We ran r²SCAN on a neutral Al-on-Ga antisite (site 1 of 2) in In3Ga2Al3N8 (Cmm2) (32-atom cell) and found that its mean outward shift of the defect site's first shell of neighbours is -0.054 Å and its largest shift of a host atom is 0.055 Å. We ran r²SCAN on Sc₂ZrNiCu₂AlGa₂ (Amm2) and found that its formation energy is -0.58 eV/atom. When neutral antisite zinc on the magnesium sublattice (ZnMg) in ordered Mg₀.₄Zn₀.₆Te (I4̄m2) (30-atom supercell, elemental reference states) is calculated with HSE (remark: doubtful: it includes the strain energy of another functional's geometry), the formation energy is 0.81 eV. We ran r²SCAN on Pb substituting for Al in Ta2NiAl3 (R-3m) (1 in 12) and found that its lattice constant a is 5.128 Å, its lattice constant c is 11.83 Å, its mean distance from the doped site to its 6 nearest neighbours is 2.632 Å and its change in volume per atom is 2.630 %. We ran HSE on Al₅GaP₄As₂ (Cm) and found that its density is 3.120 g/cm³, its mean distance to the nearest neighbour is 2.381 Å, its lattice constant a is 20.34 Å, its lattice constant b is 3.916 Å, its lattice constant c is 6.780 Å and its β of the conventional cell is 109.4 °. When a substitutional boron impurity at the carbon site (BC) in Si₁₁C (P3m1) (1 out of 4) is calculated with HSE, the density of states within about 0.4 eV of the Fermi level is 0.068 states/eV per atom. When a substitutional tellurium impurity at the arsenic site (TeAs) (4-fold site) in Ca₂AgCu₄As₃ (C222) (1 out of 9) is calculated with r²SCAN, the density of states within about 0.4 eV of the Fermi level is 0.284 states/eV per atom. We ran GGA-PBEsol on a neutral missing antimony atom (VSb) in Ag₂MnSbSe₄ (Pmn2₁) (32-atom supercell) and found that its density of states within about 0.4 eV of the Fermi level is 0.361 states/eV per atom, its spin polarisation near the Fermi level is 77.13 %, its net spin moment of the cell is 13 μB and its largest spin moment on one atom is 3.494 μB. When BaCoS2O8 (R-3) is calculated with HLE16, the largest spin moment on one atom is 2.670 μB. When a substitutional nitrogen impurity at the carbon site (NC) (5-fold site) in Mg₂C₃ (C2/m) (1 out of 36) is calculated with GGA-PBEsol (remark: doubtful: the cell isn't fully relaxed), the substitution energy is -0.48 eV. When the SrAu₂AgGe (010) surface (Imm2) (9.0 Å thick) is calculated with HSE, the calculated band gap is 0.00 eV. We ran HSE03 on the Ba₂AuP (110) surface (Fm3̄m) (13.8 Å thick) and found that its calculated band gap is 0.76 eV. We ran r²SCAN on a substitutional mercury impurity at the copper site (HgCu) in Cu₂InGaS₄ (I4̄2m) (1 out of 8) (remark: doubtful: two programs disagree under PBEsol) and found that its substitution energy is 1.93 eV. When a neutral Ga-on-Al antisite (site 3 of 3) in InGa3Al3N7 (R3m) (42-atom cell, from the pure elements) is calculated with HSE (remark: doubtful: it includes the strain energy of another functional's geometry), the formation energy is 1.76 eV. When the Fr₂NaAsBr₆ (110) surface (Fm3̄m) (15.6 Å thick) is calculated with HSE, the calculated band gap is 3.42 eV. When a 2D sheet of CoSI (C2/m) (number of layers: 2) is calculated with r²SCAN+rVV10, the electron affinity is 4.60 eV. We ran GGA-PBEsol on the PtPdAgB (112̄0) surface (R3m) (9.2 Å thick) and found that its surface energy is 1.57 J/m2. We ran rev-vdW-DF2 on a neutral missing zinc atom (VZn) (site 2 of 3) in Ba₂AgZn₄Ge₃ (P4̄m2) (40-atom supercell, elemental reference states) (remark: doubtful: it includes the strain energy of another functional's geometry) and found that its formation energy is 0.71 eV. When a 2D sheet of Ni₅SiSe₂ (I4/mmm) (1-layer) is calculated with rVV10, the formation energy is -0.29 eV/atom. We ran HSE on a substitutional gallium impurity at the tungsten site (GaW) in hP12-WB₂ (1 out of 16) and found that its density of states within about 0.4 eV of the Fermi level is 0.223 states/eV per atom. When the NbSn₂ (100) surface (I4/mmm) (9.1 Å thick) is calculated with DFT-LDA (remark: doubtful: it includes the strain energy of another functional's geometry), the surface energy is 1.78 J/m2. We ran DFT-LDA on the InAl₂P₂Sb (100) surface (I4̄m2) (4.1 Å thick) and found that its electron affinity is 3.62 eV. We ran PBEsol+U on a substitutional sulfur impurity at the oxygen site (S_O) (next to 1 V) in CaV₂O₅ (Pmmn) (1 out of 20) (remark: not the ground state) and found that its net spin moment of the cell is 8 μB and its largest spin moment on one atom is 1.084 μB. We ran MS1 on the LiO₃ (100) surface (Imm2) (4.1 Å thick) and found that its density of states within about 0.2 eV of the Fermi level is 0.697 states/eV per atom. When a sheet of InGaSSe (P3m1) (4 layers) is calculated with r²SCAN+D3(BJ)-ATM, the mean electron effective mass is 0.19 m_e. When neutral antisite magnesium on the rhodium sublattice (MgRh) in Mg₃Rh₂NiIn₃ (P6̄2m) (27-atom supercell, elemental reference states) is calculated with SOGGA (remark: doubtful: it includes the strain energy of another functional's geometry), the formation energy is 0.75 eV. We ran r²SCAN on Ga substituting for Hg (site 1 of 4) in CdHg4Zn3Te8 (Cm) (1 in 12) and found that its lattice constant a is 7.842 Å, its lattice constant b is 4.520 Å, its lattice constant c is 29.71 Å, its mean distance from the doped site to its 4 nearest neighbours is 2.697 Å and its change in volume per atom is 0.000 %. We ran HSE on Ta₁₀IrPd (P1̄) and found that its longitudinal speed of sound in a polycrystal is 4.534 km/s, its transverse speed of sound in a polycrystal is 2.306 km/s and its elastic Debye temperature is 297.2 K. We ran r²SCAN+rVV10 on a substitutional silicon impurity at the oxygen site (SiO) in cubic SrTiO₃ (Pm3̄m) (1 out of 24) (remark: doubtful: the moment doesn't fit the electron count, so bands are partly filled on this k-mesh) and found that its net spin moment of the cell is 2.217 μB and its largest spin moment on one atom is 0.612 μB. When a 2D sheet of SrTl₂O₂ (R3̄m) (1-layer) is calculated with DFT-LDA, the ionization energy is 5.42 eV. We ran r²SCAN+SOC on Hf₂Zr₂Pt₃Au (I4mm) and found that its volume is 19.0 Å³/atom. We ran GGA-PBEsol on YAuSi (P6̄2m) and found that its formation energy is -0.88 eV/atom.